CsGaHfCl6 (space group P-31c) by r²SCAN+rVV10 shifted to the HSE06 gap → long-wavelength limit of the optical refractive index n$_{∞}$ 1.76, electronic dielectric constant 3.10, n(589 nm) 1.81, optical anisotropy Δn in the long-wavelength limit 0.076, birefringence value (Δn) at λ = 589 nm 0.100, Abbe value 19
CuMnO$_{4}$Pd (space group Imma, No. 74) by r²SCAN+U shifted to the HSE06 gap → long-wavelength limit of the optical refractive index n$_{∞}$ 3.67, electronic dielectric constant 13.5, n(589 nm) 3.75, optical anisotropy Δn in the long-wavelength limit 0.646, birefringence value (Δn) at λ = 589 nm 1.601, threshold energy for direct absorption of 1 per micrometer 1.18 eV
CH$_{3}$EuO$_{7}$S (space group P4$_{1}$, No. 76) by r²SCAN+rVV10 shifted to the HSE06 gap → long-wavelength limit of the optical refractive index n$_{∞}$ 1.75, electronic dielectric constant 3.05, n(589 nm) 1.86, optical anisotropy Δn in the long-wavelength limit 0.045, birefringence value (Δn) at λ = 589 nm 0.062, Abbe value 4.4
Tm2Si2O7 (space group C2/m) by r²SCAN shifted to the HSE06 gap → long-wavelength limit of the optical refractive index n$_{∞}$ 1.70, electronic dielectric constant 2.90, n(589 nm) 1.72, optical anisotropy Δn in the long-wavelength limit 0.048, birefringence value (Δn) at λ = 589 nm 0.050, Abbe value 69
tetragonal spinel cobalt manganite by r²SCAN+U shifted to the HSE06 gap → long-wavelength limit of the optical refractive index n$_{∞}$ 2.18, electronic dielectric constant 4.76, n(589 nm) 2.30, optical anisotropy Δn in the long-wavelength limit 0.309, birefringence value (Δn) at λ = 589 nm 0.335, threshold energy for direct absorption of 1 per micrometer 2.72 eV
PdO$_{2}$ (palladium dioxide) (space group Cmce, No. 64) by r²SCAN+rVV10 shifted to the HSE06 gap → long-wavelength limit of the optical refractive index n$_{∞}$ 2.90, electronic dielectric constant 8.44, n(589 nm) 3.19, optical anisotropy Δn in the long-wavelength limit 0.714, birefringence value (Δn) at λ = 589 nm 0.827, Abbe value 8.0
hilgardite-1A (Ca2B5O9Cl·H2O) (space group P1) by r²SCAN shifted to the HSE06 gap → long-wavelength limit of the optical refractive index n$_{∞}$ 1.64, electronic dielectric constant 2.69, n(589 nm) 1.65, optical anisotropy Δn in the long-wavelength limit 0.043, birefringence value (Δn) at λ = 589 nm 0.044, Abbe value 74; vs measured: refractive index 1.636 (parahilgardite, at 589 nm, single listed value)
F$_{2}$OSn (space group P2$_{1}$, No. 4) by r²SCAN shifted to the HSE06 gap → long-wavelength limit of the optical refractive index n$_{∞}$ 1.71, electronic dielectric constant 2.94, n(589 nm) 1.75, optical anisotropy Δn in the long-wavelength limit 0.058, birefringence value (Δn) at λ = 589 nm 0.064, Abbe value 26
CsBiBe2Cl8 (space group R-3) by r²SCAN shifted to the HSE06 gap + spin-orbit coupling → long-wavelength limit of the optical refractive index n$_{∞}$ 1.90, electronic dielectric constant 3.61, n(589 nm) 1.97, optical anisotropy Δn in the long-wavelength limit 0.018, birefringence value (Δn) at λ = 589 nm 0.026, Abbe value 15
ThOS (thorium oxysulfide) (space group P4/nmm, No. 129) by r²SCAN shifted to the HSE06 gap → long-wavelength limit of the optical refractive index n$_{∞}$ 2.53, electronic dielectric constant 6.38, n(589 nm) 2.64, optical anisotropy Δn in the long-wavelength limit 0.075, birefringence value (Δn) at λ = 589 nm 0.103, threshold energy for direct absorption of 1 per micrometer 3.39 eV
BiBr$_{2}$LaO$_{2}$ (space group P4mm, No. 99) by r²SCAN shifted to the HSE06 gap + spin-orbit coupling → long-wavelength limit of the optical refractive index n$_{∞}$ 2.33, electronic dielectric constant 5.44, n(589 nm) 2.46, optical anisotropy Δn in the long-wavelength limit 0.141, birefringence value (Δn) at λ = 589 nm 0.169, Abbe value 13
Na$_{3}$Ni$_{2}$O$_{6}$Sc (space group C2/m, No. 12) by r²SCAN+U shifted to the HSE06 gap → long-wavelength limit of the optical refractive index n$_{∞}$ 2.13, electronic dielectric constant 4.54, n(589 nm) 2.31, optical anisotropy Δn in the long-wavelength limit 0.468, birefringence value (Δn) at λ = 589 nm 0.640, threshold energy for direct absorption of 1 per micrometer 2.39 eV
Dy$_{3}$ErS$_{8}$Tl$_{4}$ (space group R$\bar{3}$m, No. 166) by r²SCAN+rVV10 shifted to the HSE06 gap → long-wavelength limit of the optical refractive index n$_{∞}$ 2.58, electronic dielectric constant 6.68, n(589 nm) 2.76, optical anisotropy Δn in the long-wavelength limit 0.081, birefringence value (Δn) at λ = 589 nm 0.101, threshold energy for direct absorption of 1 per micrometer 3.27 eV
Ho$_{3}$PaRb$_{3}$S$_{8}$ (space group R$\bar{3}$m, No. 166) by r²SCAN+rVV10 shifted to the HSE06 gap → long-wavelength limit of the optical refractive index n$_{∞}$ 2.09, electronic dielectric constant 4.35, n(589 nm) 2.22, optical anisotropy Δn in the long-wavelength limit 0.124, birefringence value (Δn) at λ = 589 nm 0.229, threshold energy for direct absorption of 1 per micrometer 2.07 eV
Fr$_{3}$NdO$_{6}$Sb$_{2}$ (space group P$\bar{3}$m1, No. 164) by r²SCAN shifted to the HSE06 gap → long-wavelength limit of the optical refractive index n$_{∞}$ 1.91, electronic dielectric constant 3.66, n(589 nm) 1.97, optical anisotropy Δn in the long-wavelength limit 0.069, birefringence value (Δn) at λ = 589 nm 0.082, Abbe value 22
GeOSe (space group I2$_{1}$2$_{1}$2$_{1}$, No. 24) by r²SCAN shifted to the HSE06 gap → long-wavelength limit of the optical refractive index n$_{∞}$ 2.14, electronic dielectric constant 4.58, n(589 nm) 2.24, optical anisotropy Δn in the long-wavelength limit 0.225, birefringence value (Δn) at λ = 589 nm 0.280, threshold energy for direct absorption of 1 per micrometer 3.38 eV
CrAmO6 (space group C2) by r²SCAN+rVV10 shifted to the HSE06 gap → long-wavelength limit of the optical refractive index n$_{∞}$ 2.24, electronic dielectric constant 5.04, n(589 nm) 2.39, optical anisotropy Δn in the long-wavelength limit 0.432, birefringence value (Δn) at λ = 589 nm 0.569, threshold energy for direct absorption of 1 per micrometer 2.52 eV
Co$_{3}$F$_{8}$Ni (space group P1, No. 1) by r²SCAN+U shifted to the HSE06 gap → long-wavelength limit of the optical refractive index n$_{∞}$ 1.49, electronic dielectric constant 2.21, n(589 nm) 1.50, optical anisotropy Δn in the long-wavelength limit 0.027, birefringence value (Δn) at λ = 589 nm 0.029, Abbe value 58
Ag$_{3}$ClSe$_{3}$Te (space group R3m, No. 160) by r²SCAN+rVV10 shifted to the HSE06 gap → long-wavelength limit of the optical refractive index n$_{∞}$ 2.62, electronic dielectric constant 6.84, n(589 nm) 3.15, optical anisotropy Δn in the long-wavelength limit 0.271, birefringence value (Δn) at λ = 589 nm 0.646, threshold energy for direct absorption of 1 per micrometer 2.20 eV
As$_{2}$Fr$_{3}$LaO$_{8}$ (space group P$\bar{3}$m1, No. 164) by r²SCAN shifted to the HSE06 gap → long-wavelength limit of the optical refractive index n$_{∞}$ 1.74, electronic dielectric constant 3.04, n(589 nm) 1.77, optical anisotropy Δn in the long-wavelength limit 0.012, birefringence value (Δn) at λ = 589 nm 0.013, Abbe value 50
MgO$_{4}$Te (space group P2/c, No. 13) by r²SCAN shifted to the HSE06 gap → long-wavelength limit of the optical refractive index n$_{∞}$ 1.88, electronic dielectric constant 3.53, n(589 nm) 1.91, optical anisotropy Δn in the long-wavelength limit 0.071, birefringence value (Δn) at λ = 589 nm 0.075, Abbe value 34
Er3GaS6 (space group Cmc21) by r²SCAN shifted to the HSE06 gap → long-wavelength limit of the optical refractive index n$_{∞}$ 2.43, electronic dielectric constant 5.90, n(589 nm) 2.55, optical anisotropy Δn in the long-wavelength limit 0.052, birefringence value (Δn) at λ = 589 nm 0.059, Abbe value 15
AgCl$_{5}$CsPm (space group C2/c, No. 15) by r²SCAN+rVV10 shifted to the HSE06 gap → long-wavelength limit of the optical refractive index n$_{∞}$ 1.72, electronic dielectric constant 2.95, n(589 nm) 1.75, optical anisotropy Δn in the long-wavelength limit 0.038, birefringence value (Δn) at λ = 589 nm 0.043, Abbe value 35
CsK2Sb2Br9 (space group P-3m1) by r²SCAN+rVV10 shifted to the HSE06 gap → long-wavelength limit of the optical refractive index n$_{∞}$ 2.19, electronic dielectric constant 4.78, n(589 nm) 2.47, optical anisotropy Δn in the long-wavelength limit 0.022, birefringence value (Δn) at λ = 589 nm 0.046, threshold energy for direct absorption of 1 per micrometer 2.33 eV
I$_{6}$PaZr (space group P$\bar{3}$1m, No. 162) by r²SCAN+rVV10 shifted to the HSE06 gap → long-wavelength limit of the optical refractive index n$_{∞}$ 2.40, electronic dielectric constant 5.76, n(589 nm) 3.57, optical anisotropy Δn in the long-wavelength limit 0.646, birefringence value (Δn) at λ = 589 nm 2.944, threshold energy for direct absorption of 1 per micrometer 1.63 eV
Fe$_{4}$Gd$_{3}$O$_{12}$Y (space group Pm, No. 6) by r²SCAN+U shifted to the HSE06 gap → long-wavelength limit of the optical refractive index n$_{∞}$ 2.21, electronic dielectric constant 4.89, n(589 nm) 2.30, optical anisotropy Δn in the long-wavelength limit 0.041, birefringence value (Δn) at λ = 589 nm 0.048, Abbe value 19
ordered SnSe$_{0.75}$S$_{0.25}$ (space group Pm, No. 6) by r²SCAN+rVV10 shifted to the HSE06 gap → long-wavelength limit of the optical refractive index n$_{∞}$ 3.76, electronic dielectric constant 14.2, n(589 nm) 5.25, optical anisotropy Δn in the long-wavelength limit 0.188, birefringence value (Δn) at λ = 589 nm 0.777, threshold energy for direct absorption of 1 per micrometer 1.44 eV
KFeCl$_{4}$ (potassium tetrachloroferrate(III)) (space group Pnna, No. 52) by r²SCAN+U+rVV10 shifted to the HSE06 gap → long-wavelength limit of the optical refractive index n$_{∞}$ 1.74, electronic dielectric constant 3.01, n(589 nm) 1.79, optical anisotropy Δn in the long-wavelength limit 0.020, birefringence value (Δn) at λ = 589 nm 0.025, Abbe value 16
GeN$_{4}$SnZn$_{2}$ (space group Pmn2$_{1}$, No. 31) by r²SCAN shifted to the HSE06 gap → long-wavelength limit of the optical refractive index n$_{∞}$ 2.36, electronic dielectric constant 5.59, n(589 nm) 2.61, optical anisotropy Δn in the long-wavelength limit 0.037, birefringence value (Δn) at λ = 589 nm 0.034, threshold energy for direct absorption of 1 per micrometer 2.01 eV
Ca$_{3}$(BO$_{3}$)$_{2}$ (tricalcium diborate) (space group Pnnm, No. 58) by r²SCAN shifted to the HSE06 gap → long-wavelength limit of the optical refractive index n$_{∞}$ 1.67, electronic dielectric constant 2.79, n(589 nm) 1.68, optical anisotropy Δn in the long-wavelength limit 0.015, birefringence value (Δn) at λ = 589 nm 0.016, Abbe value 62
C$_{14}$H$_{15}$FO$_{3}$S (space group P$\bar{1}$, No. 2) by r²SCAN+rVV10 shifted to the HSE06 gap → long-wavelength limit of the optical refractive index n$_{∞}$ 1.72, electronic dielectric constant 2.97, n(589 nm) 1.76, optical anisotropy Δn in the long-wavelength limit 0.233, birefringence value (Δn) at λ = 589 nm 0.275, Abbe value 23
Na2ZnMn2O6 (space group C2/m) by r²SCAN+U shifted to the HSE06 gap → long-wavelength limit of the optical refractive index n$_{∞}$ 2.12, electronic dielectric constant 4.49, n(589 nm) 2.21, optical anisotropy Δn in the long-wavelength limit 0.258, birefringence value (Δn) at λ = 589 nm 0.305, Abbe value 16